DFT results

formula & functional & remark & binding energy of the free neutral atom to the sheet (positive if bound) [eV] \\
\hline
interstitial titanium within the layer of free-standing single-layer 2H-WSe$_{2}$ & rev-vdW-DF2 & the same atoms are lower as another defect; not checked against measurements & 2.20 \\
an adatom of O on free-standing monolayer WSi2N4 & HSE06 hybrid DFT & not checked against measurements & 1.61 \\
substrate-free 1L h-BN with one adsorbed Sb atom & r2SCAN+rVV10 & not checked against measurements & 0.17 \\
an adatom of Mo on free-standing monolayer 1T-PtS2 & HSE06 hybrid DFT & the same atoms are lower as another defect; not checked against measurements & 2.44 \\
Mo adatom on free-standing monolayer black phosphorus & r2SCAN+rVV10 & the same atoms are lower as another defect; not checked against measurements & 3.12 \\
interstitial chromium within the layer of free-standing single-layer 2H-MoTe$_{2}$ & r2SCAN+rVV10 & not checked against measurements & 2.17 \\
an adatom of Mo on free-standing monolayer MoS2 (2H) under 2% biaxial tension & r2SCAN+rVV10 & the same atoms are lower as another defect; not checked against measurements & 1.43 \\
Cl_ads on free-standing monolayer puckered SnSe & r2SCAN+rVV10 & not checked against measurements & 2.41 \\
adsorbed H atom (H_ad) on free-standing monolayer 1T-ZrS$_{2}$ & HSE06 hybrid DFT & depends on the cell's size; not checked against measurements & 1.39 \\
adsorbed C atom (C_ad) on free-standing monolayer 1T-SnS$_{2}$ & r2SCAN+rVV10 & the same atoms are lower as another defect; not checked against measurements & 3.25 \\
adsorbed O atom (O_ad) on free-standing monolayer 1T-ZrSe$_{2}$ & rev-vdW-DF2 & the same atoms are lower as another defect; a lower state was found; not checked against measurements & 2.26 \\
Bi adatom on free-standing monolayer 2H-WS$_{2}$ & rev-vdW-DF2 & not checked against measurements & 0.34 \\